Task: estimate the PBEsol result for vacancy-compensated Sc-doped HfO$_2$ in the antipolar Pbca structure, 6.25% Sc on cation sites, 1.56% V_O on O sites (clamped to the polar phase's (111) plane at +3% biaxial strain, in its own lowest orientation, one quasi-random Hf30Sc2O63 cell) (remark: not checked against measurements).
Answer: energy relative to the polar Pca21 film 8.9 meV per formula unit

Q: What does r²SCAN on HSE06 geometries give for the F–Hf complex (F$_\text{O}$–Hf$_\text{Zr}$) in monoclinic zirconia (P2$_1$/c) (charge 0, spin 1/2, on the O site with 3 Zr at a mean 2.09 Å, about C1 symmetry, nucleus: Zr with 7 O at 2.09 to 2.28 Å, 3.37 Å from the atom with the most spin)?
A: The net spin on the atom (in its Voronoi cell) is 0.117 electrons.

Q: What does rev-vdW-DF2//r²SCAN+rVV10 give for the reaction H2O → OH* + H* (dissociative adsorption) on InP(110) surface without adsorbates (1.47 nm² cell) (remark: r2SCAN+rVV10 missed its lab check on barriers)?
A: The activation barrier (from the adsorbed state) is 1.27 eV, the transition-state energy (relative to the separated reactants) is 0.44 eV and the reverse barrier (from an intermediate) is 0.14 eV.

Q: What does HSE06 at r²SCAN's lattice give for the C–H complex (C$_\text{As}$–H$_\text{i}$) in c-boron arsenide (charge 0, C3v symmetry, local vibrational mode: the 2nd highest of 9, shared by the defect's H and C, 2-fold degenerate)?
A: The harmonic wavenumber (64-site cell, one k-point) is 793 cm-1.

Task: estimate the PBEsol result for cubic Ni (nickel) (Fm$\bar{3}$m) (in tension along [211], other stresses relaxed) (remark: not checked against measurements; approximate; only a few wavevectors were tested).
Answer: true stress at the first instability (an elastic one) 20.6 GPa and engineering tensile strain at the first instability 9.8 %

Task: estimate the HISS result for interstitial oxygen close to the interface of o-HfO$_2$(100) with amorphous SiO$_2$ (4.8 Å into the amorphous SiO2 from interface 1, bonded to 2 Si at charge 0, bonded to 2 Si at charge -2) (remark: one site in one model; shallow levels aren't counted; the defect moves or rebonds away from this site; its depth differs with its charge).
Answer: stable charge with the Fermi level at the VBM of orthorhombic HfO2 0.00 e and stable charge with the Fermi level at the CBM of orthorhombic HfO2 -2 e

Task: estimate the r²SCAN result for an O atom (bonded to 2 In, 1 Ga and 1 Zn; to 2 In and 1 Zn without the defect; 3.67 Å from the defect) at interstitial H (charge -1; as H on metal; nearest metals Zn at 1.5 Å, Zn at 1.8 Å, Zn at 1.9 Å, Zn at 2.9 Å and Zn at 3.4 Å) in amorphous InGaZnO_x (In/Ga/Zn molar ratio 2/1/3) (remark: such values missed their lab check; a learned potential made the glass; usually not the lowest form at this charge; includes a lasting rearrangement of the glass).
Answer: quadrupole coupling C_Q of ¹⁷O -1.10 MHz and field-gradient asymmetry η 0.76

Q: What does optB88-vdW//rev-vdW-DF2 give for the reaction AlH3(N(CH3)3)* → AlH3* + N(CH3)3* on Al-terminated θ-CuAl2(001) precovered with 2.2 hfac per nm² (1.83 nm² cell, hfac: hexafluoroacetylacetonate) (remark: the same calculation in rev-vdW-DF2 missed its lab check on clean surfaces' barriers; the layer has a lower arrangement that the search missed; the surface itself rearranges; counts from the reactant's rearranged layer; the search may have missed a lower arrangement of the layer; no saddle, and the path may rise further)?
A: The energy of the proposed path's top relative to the gas-phase reactant is -1.17 eV.

Q: What does r²SCAN on HSE06 geometries give for the As–vacancy complex (As$_\text{Ge}$–V$_\text{O}$) in rutile germanium dioxide (charge 0, spin 1/2, about Cs symmetry, nucleus: O with 2 Ge at 1.83 to 1.92 Å and 1 As at 1.97 Å, 1.92 Å from the atom with the most spin) (remark: this charge is never the stable one)?
A: The quadrupole coupling eQVzz/h of ¹⁷O is 7.27 MHz and the net spin on the atom (in its Voronoi cell) is 0.084 electrons.

Task: estimate the r²SCAN result for a Zn atom (bonded to 4 O; 3.14 Å from the defect) at interstitial H (charge +1; as a hydroxyl; nearest metals Ga at 2.3 Å, Zn at 2.3 Å, Ga at 2.6 Å, Ga at 2.7 Å and Ga at 2.8 Å) in gallium zinc oxide (amorphous, 5 Ga per 1 Zn) (remark: not checked against measurements; a learned potential made the glass; includes a lasting rearrangement of the glass; without the cell's charged background, about 0.2 eV higher per unit of positive charge; with the core hole its sign may differ).
Answer: initial-state Zn 1s binding-energy shift (relative to its element's mean in the defect-free film) -0.37 eV and initial-state Zn 1s binding-energy shift (relative to the same atom without the defect) -0.03 eV

Q: What does DD-PBE0 on HSE06 geometries give for a substitutional Ta dopant (Ta$_\text{Ge}$) in diamond-cubic germanium (Fd$\bar{3}$m) (at the measured lattice, charge -1, spin 1, about Td symmetry, nucleus: Ge with 4 Ge at 2.44 to 2.45 Å, 6.19 Å from the atom with the most spin, mean of 12 alike) (remark: the isotropic part lacks core polarization)?
A: The isotropic ⁷³Ge hyperfine coupling a is -0.58 MHz and the axial ⁷³Ge hyperfine coupling b (A∥ = a + 2b) is -0.09 MHz.

Q: What does r²SCAN on HSE06 geometries give for the Li–Si complex (Li$_\text{Al}$–Si$_\text{Al}$) in 2H-aluminum nitride (charge 0, spin 1/2, about C1 symmetry, nucleus: N with 4 Al at 1.89 to 1.90 Å, 2.88 Å from the atom with the most spin)?
A: The quadrupole coupling eQVzz/h of ¹⁴N is 0.28 MHz and the net spin on the atom (in its Voronoi cell) is 0.045 electrons.

Q: What does r²SCAN-D4/SMD//B3LYP-D4 give for the cleavage of the SiH-Si bond beneath the dimer of the H-capped Si9 cage model of Si(100) by HF$_2$⁻ in water (3 further explicit waters, etchant at 1 mol/L, associative path) (remark: this method missed its lab check; the change with temperature is unreliable)?
A: The log10 of the Eyring rate per bond in s⁻¹ (80 °C, 1 mol/L of etchant) is -4.3.

Q: What does PBEsol give for the band of the symmetric Ru-C stretch of CH bonded to two C and Ru (one mode per cell) at the reacting site after the step RuCp2 → Ru(C5H5)* + C5H5* on (2×2)-O/Ru(0001), 0.25 ML in hcp hollow sites (1.0 nm² cell) (remark: such values missed their lab check in r2SCAN+rVV10; the product may have lower forms)?
A: The harmonic wavenumber is 365 cm-1.

Q: What does PBEsol ΔSCF on r²SCAN+rVV10 geometries give for a C atom (bonded to 3 F and C; one of 2 alike) of intact adsorbed hexafluoroacetylacetone (enol) on clean p(2×2)-reconstructed Si$_{0.5}$Ge$_{0.5}$(100) surface with asymmetric dimers (coverage 0.82 per nm²) (remark: not checked against measurements; one random arrangement of the alloy; less sure, as electrons probably drifted into a level that the hole pulls down)?
A: The core-level C 1s binding-energy shift (relative to C bonded to 3 F and C in gaseous Hhfac, a mean over 2 such atoms) is -2.16 eV.

Q: What does ωB97M-V/SMD//B3LYP-D4 with no outer waters and a literature proton hydration energy give for the loss of H⁺ from [TeO(C$_2$H$_3$O$_2$)(OH)$_4$]⁻ to give [TeO$_2$(C$_2$H$_3$O$_2$)(OH)$_3$]²⁻ in aqueous solution (ligand, in any protonation state: acetate) (remark: this method missed its lab check; the method's mean absolute error on like measurements is 4.1 log units)?
A: The pKa at 25 °C is 12.7 and the standard Gibbs energy of reaction at 25 °C is 72.6 kJ/mol.

Task: estimate the r²SCAN result for a defect pair of Si on the C site and vanadium substituting for Si in 4H-silicon carbide (P6$_3$mc) (4H polytype, charge +3, Cs symmetry, atom: the defect's Si, with 3 C and 1 V as neighbours).
Answer: single-atom (Einstein) wavenumber (stiffest axis, with all other atoms held) 676 cm-1, single-atom (Einstein) wavenumber (middle axis, with all other atoms held) 408 cm-1 and single-atom (Einstein) wavenumber (softest axis, with all other atoms held) 308 cm-1

Task: estimate the ωB97M-V//ωB97X-D3(BJ) result for Ga(CH$_3$)$_3$ + NH$_2$ → Ga(CH$_2$)(CH$_3$)$_2$ + NH$_3$ (abstraction, gas phase).
Answer: Eckart tunneling factor at the highest transition state (100 °C) 4.6, Eckart tunneling factor at the highest transition state (200 °C) 2.6, Eckart tunneling factor at the highest transition state (300 °C) 2 and Eckart tunneling factor at the highest transition state (400 °C) 1.6

Q: What does ωB97M-V//ωB97X-D3(BJ) give for gaseous Fe(chd)(CO)3 (name: tricarbonyl(1,3-cyclohexadiene)iron) (remark: not checked against measurements; the double hybrid and the other functionals disagree)?
A: The vertical ionization energy is 7.81 eV, the adiabatic ionization energy is 7.08 eV, the adiabatic electron affinity (the anion is rearranged) is 0.62 eV and the anion vertical detachment energy (the anion is rearranged) is 2.35 eV.

Task: estimate the B2GP-PLYP-D3(BJ)//ωB97X-D3(BJ) result for the gas-phase dissociative ionization e⁻ + YH(OiPr)2 → YH(OiPr) + OiPr⁺ (rearranged) + 2 e⁻ (remark: not checked against measurements).
Answer: thermochemical threshold energy at 0 K 10.64 eV

Task: estimate the CCSD(T)//ωB97X-D3(BJ) result for the gas-phase dissociative electron attachment e⁻ + Ge(NHMe)(NEtMe) → Ge(NEtMe) + NHMe⁻ (remark: not checked against measurements).
Answer: thermochemical threshold energy at 0 K 2.89 eV

Task: estimate the r²SCAN result for an O atom (bonded to 3 In and 1 Zn; 3.04 Å from the defect) at an O vacancy holding two H (charge +2; as one H on metal and a hydroxyl; the missing O was bonded to 2 In and 1 Zn; nearest metals Zn at 1.9 Å, In at 2.3 Å, In at 2.5 Å, Zn at 2.7 Å and In at 3.4 Å) in amorphous In-Zn oxide (In:Zn = 5:1) (remark: not checked against measurements; a learned potential made the glass; without the cell's charged background, about 0.2 eV higher per unit of positive charge; with the core hole its sign may differ).
Answer: initial-state O 1s binding-energy shift (relative to its element's mean in the defect-free film) -0.16 eV and initial-state O 1s binding-energy shift (relative to the same atom without the defect) 0.31 eV

Q: What does transition-state theory on PBEsol with r²SCAN+rVV10's prefactor give for Al/Al(111), single adatom at an A-type step with alternating Al and Mg edge atoms (remark: the same calculation in r2SCAN+rVV10 missed its lab check on barriers; the adatom is metastable, as it's lower once it enters or rearranges the surface; the added element's arrangement is assumed)?
A: The rate per path of hopping on the terrace (25 °C) is 1.7e+11 s⁻¹.

Q: What does ωB97M-V/SMD//B3LYP-D4 give for the aqueous cleavage of the Al-O bond of Al(OH)2(H2O)-OAl(OH)2(H2O) (a cluster model of Al2O3) by acetic acid (3 further explicit waters, etchant at 1 mol/L, a path on which the metal first binds the new group) (remark: this method missed its lab check; the metal has fewer neighbors than in many solids, so may react far more easily than its film; the metal may hold too few waters; ωB97M-V's barriers on metals are below measured ones; forms with a further bridge, which can be much lower, were left out)?
A: The gas-phase electronic part of the Gibbs energy barrier at 25 °C is 57.2 kJ/mol, the continuum solvation part of the Gibbs energy barrier at 25 °C is -3.1 kJ/mol, the zero-point part of the Gibbs energy barrier at 25 °C is -1.9 kJ/mol, the thermal enthalpy part of the Gibbs energy barrier at 25 °C is -2.3 kJ/mol and the entropic (-TΔS) part of the Gibbs energy barrier at 25 °C is 5.0 kJ/mol.